Task: estimate the r2SCAN+rVV10 result for monoclinic KPbHgCl5 (C2/c).
Answer: theoretical VBM–CBM gap 2.82 eV

Task: estimate the HSE06 result for monoclinic Cu4CoGe2S7 (C2).
Answer: theoretical VBM–CBM gap 1.65 eV

Q: What does r2SCAN+rVV10 give for monoclinic Tl3Tb2YTe6 (C2/m) (remark: 4f levels left out)?
A: The theoretical VBM–CBM gap is 0.74 eV.

Q: What does HSE06 give for cubic LiHfPtIn (F-43m)?
A: The theoretical VBM–CBM gap is 1.40 eV.

Task: estimate the r2SCAN result for YRu3Si2 (P6/mmm).
Answer: theoretical VBM–CBM gap 0.00 eV

Q: What does HSE06 give for K3LiNp2S6 (C2/m)?
A: The theoretical VBM–CBM gap is 2.54 eV.

Task: estimate the HSE06 result for monoclinic yttrium hydroxysulfate (P2_1/c).
Answer: theoretical VBM–CBM gap 7.56 eV

Q: What does HSE06 give for sodalite-type strontium sulfoaluminate (I-43m)?
A: The theoretical VBM–CBM gap is 6.13 eV.

Q: What does r2SCAN+U give for monoclinic Na5LiMn2(CO3)2(PO4)2 (Pm)?
A: The theoretical VBM–CBM gap is 4.00 eV.

Q: What does HSE06 give for MgMnGa2O6 (R3)?
A: The theoretical VBM–CBM gap is 4.12 eV.

Task: estimate the r2SCAN+U result for orthorhombic Sr4GaMoO8 (Cmmm).
Answer: theoretical VBM–CBM gap 1.18 eV

Q: What does r2SCAN+rVV10 give for monoclinic Ag2HgCl6 (P2_1/c)?
A: The theoretical VBM–CBM gap is 0.26 eV.

Task: estimate the HSE06 result for orthorhombic NaAg3F4 (Pmmn).
Answer: theoretical VBM–CBM gap 1.95 eV

Q: What does HSE06 give for Co3PdN (Pm-3m)?
A: The theoretical VBM–CBM gap is 0.00 eV.

Q: What does r2SCAN give for ZnO (P3m1)?
A: The theoretical VBM–CBM gap is 1.20 eV.
As measured, ZnO (phase not stated) has a band gap of 3.37 eV (bulk literature value).

Task: estimate the HSE06 result for CaAg8Te6 (R-3).
Answer: theoretical VBM–CBM gap 0.00 eV